Calculated properties

According to optB88-vdW//rev-vdW-DF2, COOH adsorbate on Si-terminated RhSi(011) with the MnP structure (lattice axes b < a < c) (remark: the same calculation in rev-vdW-DF2 missed its lab check) has a ΔE$_{form}$ with H$_{2}$O, CH$_{4}$ and H$_{2}$ gases as the energy reference of 1.08 eV. According to rev-vdW-DF2, Me-amd adsorbed on Al-terminated θ-CuAl2(001) precovered with 8.2 N per nm² (1.46 nm² cell, Me-amd: N,N'-dimethylacetamidinate) (remark: this method missed its lab check on clean surfaces; the surface itself rearranges; the search may have missed a lower arrangement of the layer; may include a further rebuilding of the surface) has a ΔE$_{form}$ with CH$_{4}$, NH$_{3}$ and H$_{2}$ gases as the energy reference of 2.48 eV and an adsorption energy penalty vs. the clean surface (positive = weaker binding) of 0.10 eV. According to HSE, interstitial H near the interface of SiO2 on the polar faces of GaN (3.6 Å into the amorphous SiO2 from interface 2, the N face, (000-1), of GaN against SiO2, bonded to 1 O at charge +1, bonded to 1 Ga at charge -1, Fermi level at the VBM of GaN, against H2 molecules) (remark: one site in one model; not checked against measurements) has an E$_{form}$(q = +1) of -2.87 eV. According to optB88-vdW//rev-vdW-DF2, Mo(CO)4 adsorbed on Si-terminated Mo5Si3(110) (remark: the same calculation in rev-vdW-DF2 missed its lab check) has a reaction energy to form it from solid molybdenum and gaseous CH$_{4}$, H$_{2}$O and H$_{2}$ of 5.38 eV. At the HSE level, amorphous indium gallium oxide (In:Ga = 1:2 in atomic ratio) with interstitial chlorine (at a site where it rests at charge -1 as a chloride ion, with Cl bonded to Ga at 2.46 Å, Ga at 2.47 Å, In at 2.88 Å, Fermi level at the conduction band minimum, against ½Cl2) (remark: a learned potential made the glass; not checked against measurements; one site in one model; includes a lasting rearrangement of the glass) shows an E$_{form}$, charge state -1 of -0.73 eV. According to RPBE//rev-vdW-DF2, Ti(NH$_{2}$)Cl on the N/Ti-terminated (100) surface of TiN (remark: the same calculation in rev-vdW-DF2 missed its lab check) has a reaction energy to form it from solid titanium and gaseous HCl, NH$_{3}$ and H$_{2}$ of -1.87 eV. According to HSE, an O vacancy near the interface of amorphous Al2O3 on amorphous InGaZnO4 (3.1 Å into the amorphous Al2O3 from interface 2, at a site bonded to 3 Al, Fermi level at the VBM of amorphous InGaZnO4, against O2 molecules) (remark: one site in one model; not converged with the cell's size; a lower structure may be missing; not checked against measurements) has an E$_{form}$(q = +2) of -2.13 eV. At the r²SCAN level, the N-for-O substitution in amorphous Ga-Zn oxide with 1 Ga to every 1 Zn (Fermi level at the conduction band edge, reference states ½N$_{2}$ and ½O$_{2}$, oxygen site with original nearest neighbors Ga (1.91 Å) and Zn (1.98, 2.00, 2.02 Å)) (remark: a learned potential made the glass; not checked against measurements, and a related check on crystals missed; one site in one model) shows an E$_{form}$, charge state +1 of 5.44 eV and an E$_{form}$, charge state -1 of 4.05 eV. According to optB88-vdW//rev-vdW-DF2, CHCN on a NiSi(010) surface terminated by both Ni and Si atoms (indexed with b < a < c) (remark: the same calculation in rev-vdW-DF2 missed its lab check) has a ΔE$_{form}$ with CH$_{4}$, NH$_{3}$ and H$_{2}$ gases as the energy reference of 3.03 eV. At the optB88-vdW//rev-vdW-DF2 level, CH2OH adsorbed on Ru(0001) (remark: the same calculation in rev-vdW-DF2 missed its lab check) shows a ΔE$_{form}$ with CH$_{4}$, H$_{2}$O and H$_{2}$ gases as the energy reference of 0.83 eV. According to r²SCAN, Cl_O in amorphous In-Ga-Zn-O (In:Ga:Zn = 1:2:1) (oxygen position formerly bound to zinc at 1.93, 1.94 and 2.01 Å and gallium at 2.02 Å, Fermi level at the bottom of the conduction band, relative to half a molecule each of Cl$_{2}$ and O$_{2}$) (remark: a learned potential made the glass; not checked against measurements; one site in one model; in a larger cell the conduction band may take its electrons) has an E$_{form}$, charge state -1 of 3.06 eV. According to optB88-vdW//rev-vdW-DF2, Mo(111) with adsorbed SiF (remark: the same calculation in rev-vdW-DF2 missed its lab check; some starts fell apart, so it may be short-lived) has a ΔE$_{form}$ with HF, SiH$_{4}$ and H$_{2}$ gases as the energy reference of -2.78 eV. According to PBEsol on r²SCAN geometries, a neutral Si vacancy in MoSi2 in I4/mmm (rich limits set by the pure elements or spontaneous vacancies, ignoring other compounds) (remark: not checked against measurements; may not be converged with the cell's size) has a defect formation energy (Mo-rich) of 1.70 eV and a defect formation energy (Si-rich) of 2.60 eV. According to r²SCAN, an O$_{2}$ molecule at an interstitial site in amorphous InGaZnO with an In:Ga:Zn ratio of 2:1:2 (avg. of sites next to voids, E$_{C}$ − E$_{F}$ = 0, ref. O$_{2}$(g)) (remark: a learned potential made the glass; not checked against measurements, and a related check on crystals missed; without dispersion) has an E$_{form}$, charge state 0 of 0.70 eV, an E$_{form}$, charge state -1 of 0.31 eV and an E$_{form}$, charge state -2 of 0.27 eV. At the optB88-vdW//rev-vdW-DF2 level, SiI3 adsorbed on Si-terminated tetragonal WSi2(112) (remark: the same calculation in rev-vdW-DF2 missed its lab check) shows a ΔE$_{form}$ with HI, SiH$_{4}$ and H$_{2}$ gases as the energy reference of -3.76 eV. At the r²SCAN+rVV10//rev-vdW-DF2 level, HCO(ads) on CH-precovered Ir(111) with a CH areal density of 3.9 × 10^14 cm⁻² (supercell area of 1.03 nm²) (remark: the same calculation in rev-vdW-DF2 missed its lab check on clean surfaces) shows a ΔE$_{form}$ with CH$_{4}$, H$_{2}$O and H$_{2}$ gases as the energy reference of 1.41 eV and an adsorption energy penalty vs. the clean surface (positive = weaker binding) of 0.22 eV.